DFT results

Task: estimate the DFT (r2SCAN) result for NbTaTi2N4 (P2/m) (under 8 GPa pressure).
Answer: computed energy band gap 0.00 eV

Task: estimate the PBE+D3(BJ) result for AlN.
Answer: mean high-frequency relative permittivity 4.523, directionally averaged long-wavelength refractive index 2.127 and refractive index difference n_e − n_o 0.051
When it is measured, the electronic permittivity is 4.6 and the refractive index is 2.15 (infrared).

Q: What does SevenNet-l3i5 (machine-learned potential) give for AlIn3Cu4O8 (C2/m) ((001) in-plane biaxial strain of +0.75%)?
A: The atomic volume is 13.3 Å³ per atom.

Q: What does WC give for TiO2 (Fm-3m) (at the lattice parameters of ZrO2)?
A: The computed energy band gap is 0.94 eV.
Experiment gives unstrained TiO2 (anatase, I41/amd) a band gap of 3.2 eV.

Q: What does DFT-PBE give for a two-dimensional (2D) nanosheet of MoWTe4?
A: The lowest Γ-point phonon frequency excluding acoustic modes (imaginary reported as negative) is 72.20 cm^-1.

Q: What does PET-OMat-S (machine-learned potential) give for GeSi2 (Imma) (under 3 GPa pressure)?
A: The lowest Γ-point phonon frequency excluding acoustic modes (imaginary reported as negative) is 99.42 cm^-1.

Task: estimate the DFT-PBEsol result for GeWO5 (Pmc2_1).
Answer: density ρ 6.516 g cm⁻³, average nearest-neighbor distance ⟨d_NN⟩ 1.883 Å, unit-cell parameter a 3.693 Å, b 7.943 Å, cell parameter along the c axis 5.846 Å and average distance from the Ge site to its 6 nearest neighbors 1.930 Å

Q: What does DFT (r2SCAN) give for Ni3Pt2Fe2 (I4/mmm)?
A: The computed energy band gap is 0.00 eV.